Calculated properties

OFR2 gives substitutional Pb on the Ru site in tetragonal Ru2Ca2O7 in No. 141 (1-in-8 replacement) (remark: doubtful: it includes the strain energy of another functional's geometry) an energy of substitution of 1.6 eV. DFT-r2SCAN gives the (010) face of orthorhombic BaO3 in No. 41 (10.7 Å slab) a calculated minimum direct energy gap of 3.044 eV. DFT-PBEsol gives the (100) surface of BaNiSnGe2 in I4mm (6.9 Å film) a surface energy γ of 0.8 J/m2. WC predicts that substitutional Nb on the Sc site in NiAs-type scandium monotelluride in No. 194 (1-in-24 replacement) (remark: doubtful: it includes the strain energy of another functional's geometry) has an energy of substitution of 2.4 eV. vdW-DF-cx gives a (0001) thin film of ZnPt6La2 (approximately 12 Å thick, indexed in the ordered unit cell, with Ir on the outermost Pt sites) a D(E) averaged from about 0.2 eV below to about 0.2 eV above E_F of 1.009 states/eV per atom. DFT-PBEsol predicts that cubic AlFeRuTi in No. 216 (remark: without LO-TO splitting) has a top zone-centre optical mode of 344 cm⁻¹. revTPSS predicts that the (11-20) face of trigonal ReAcMgO6 in No. 149 (5.2 Å slab) has an E_vac − E_CBM of 4.5 eV. vdW-DF3-opt2 gives the (110) face of tetragonal Y2MgS3 in No. 139 (10.7 Å slab) (remark: doubtful: it includes the strain energy of another functional's geometry) a surface energy γ of 0.8 J/m2. DFT-HSE06 predicts that the (001) face of tetragonal Ti2GeO6 in No. 136 (4.4 Å slab) has an E_vac − E_CBM of 3.1 eV. SCAN+rVV10 predicts that rutile molybdenum dioxide has a net spin moment of 0.7 μ_B/atom. DFT-HSE06 gives the (110) surface of Ca2Ge3O8 in C2/m (10.3 Å film) a surface energy γ of 0.9 J/m2. DFT-HSE06 gives triclinic Mn2MgP2O8F2 in No. 2 a calculated largest energy gap near the Fermi level of 3.136 eV, a calculated energy gap between occupied and unoccupied states of 3.136 eV and a largest local magnetic moment (spin contribution) of 3.530 μB. DFT-HSE06 predicts that the (111) surface of VRh3 in Pm-3m (4.3 Å film) (remark: doubtful: it includes the strain energy of another functional's geometry) has a surface energy γ of 2.4 J/m2. r²SCAN+D3(BJ) gives a freestanding sheet of monoclinic Al2Te5 in No. 12 (3-layer stack) an energy of cleavage of 0.3 J/m2. DFT-r2SCAN gives tetragonal RuNb2Ta2 in No. 139 a volume per atom of 17 A^3/atom. r²SCAN+SOC predicts that the (110) face of tetragonal Pd8Te in No. 139 (11.7 Å slab) has a D(E) averaged from about 0.2 eV below to about 0.2 eV above E_F of 1.056 states/eV per atom. DFT-r2SCAN predicts that rhombohedral Ru3TiBa4O12 in No. 166 has a D(E) averaged from about 0.4 eV below to about 0.4 eV above E_F of 0.295 states/eV per atom, a near-E_F spin polarization of -51.56 % and a largest local magnetic moment (spin contribution) of 0.999 μB. PET-OMat-S (machine-learned potential) gives cubic Al12Ti in No. 204 a softest optical mode frequency at q = 0 (negative if unstable) of 126.7 cm⁻¹. PBEsol+SOC gives Se substituting for I in AgFeI4 in I-4 (25% Se) (remark: not the ground state) a total spin moment per cell of 3.934 μB, a largest local magnetic moment (spin contribution) of 3.074 μB and a maximum on-site orbital magnetic moment (absolute value) of 0.140 μB. PET-OMat-S (machine-learned potential) gives the (100) face of orthorhombic Ni2La3Ge2 in No. 71 (8.5 Å slab) a surface energy γ of 1.0 J/m2. DFT-HSE06 predicts that orthorhombic NbTaNaKO6 in No. 47 has an average distance d_avg from Ta to the 6 nearest atoms of 1.982 angstrom. DFT-PBEsol gives the (010) surface of Sr2MgPt2Sn3 in Cm (6.6 Å film) a surface energy γ of 1.0 J/m2. r²SCAN+SOC gives rhombohedral Ga8ZnRu3Sc3 in No. 160 (pair in the middle configuration) a D(E) averaged from about 0.4 eV below to about 0.4 eV above E_F of 0.367 states/eV per atom. r²SCAN+rVV10 gives the (010) face of orthorhombic GaInSc3N5 in No. 44 (9.0 Å slab) an E_vac − E_CBM of 2.9 eV. DFT (LDA) gives the (11-20) face of trigonal ordered MgSe0.5Te0.5 in No. 156 (13.2 Å slab) an E_vac − E_CBM of 3.9 eV. DFT-PBEsol gives substitutional Ga on the In site (site 3 of 5) in orthorhombic ordered InP0.125As0.875 in No. 38 (1-in-16 replacement) a calculated energy gap between occupied and unoccupied states of 0.000 eV. DFT-r2SCAN predicts that a neutral Al-on-Ti antisite in TiAl3 in P63/mmc (48-atom cell) has an average nearest-neighbor outward relaxation at the defect site of -0.009 angstrom and a maximum host-atom displacement Δr_max of 0.044 angstrom. r²SCAN+rVV10 gives tetragonal Ni3CuSr2Sb4 in No. 115 a D(E) averaged from about 0.4 eV below to about 0.4 eV above E_F of 0.486 states/eV per atom. MACE-MPA-0+D3(BJ) (machine-learned potential) predicts that a neutral Ga interstitial in GaAl3As2Sb2 in P-4m2 (32-atom cell, from the pure elements) has an E_f of 1.3 eV. r²SCAN+SOC gives the (010) face of monoclinic Zn2Ca3As4 in No. 12 (4.1 Å slab) (remark: doubtful: it includes the strain energy of another functional's geometry) a surface energy γ of 0.8 J/m2. HISS predicts that a freestanding sheet of monoclinic CrNbS5 in No. 11 (1 layer thick) has a calculated energy band gap of 0.0 eV. DFT-r2SCAN predicts that rhombohedral GaAcF6 in No. 166 has a CBM effective mass of 0.48 m_0.